[rev-vdW-DF2] hydroxylated (101) face of α-cristobalite SiO2 with 4.9 OH nm⁻² present as single silanols, band of the symmetric C-H stretch of CH2 bonded to C and O (3 modes per cell) at the reacting site after the step O-H* + Hf(OEt)4 → O-Hf(OEt)3* + EtOH, slab model with a cell area of 1.6 nm² (remark: the product may have lower forms): average length of the stretching bonds = 1.107 angstrom
[rev-vdW-DF2] amorphous InGaZnO4 with 6.9 OH/nm², band of the O-H stretch of OH bonded to Ga (one mode per cell) at the reacting site before the step O-SnMe3* + H2O → O-SnMe2(OH)* + CH4 (earlier: SnMe4 binds at O-H and loses Me as CH4), slab model with a cell area of 1.2 nm² (remark: one small patch, and a learned potential made the glass): average length of the stretching bonds = 0.972 angstrom
[r2SCAN+rVV10] H-saturated Si(100)-2×1 (two H per dimer, one on each Si), band of the Si-C stretch of CH bonded to two C and Si (mixed with the motion of the slab's own bonds; one mode per cell) at the reacting site after the step Si-H* + CoCp2 → Si-C5H5* + CoH(C5H5), slab model with a cell area of 1.2 nm² (remark: the product may have lower forms): average length of the stretching bonds = 1.929 angstrom, Cartesian spring constant between the bonded atoms along the internuclear axis = 9.6 eV/Å²
[rev-vdW-DF2] β-Si3N4(10-10) with 4.5 NH2 and 4.5 NH per nm², band of the Si-N stretch of NH2 bonded to Si (mixed with the antisymmetric Si-N stretch of NH bonded to two Si; 4 modes per cell) at the reacting site before the step N-H* + Hf(NMe2)4 → N-Hf(NMe2)3* + HNMe2, 1.3 nm² cell: average length of the stretching bonds = 1.742 angstrom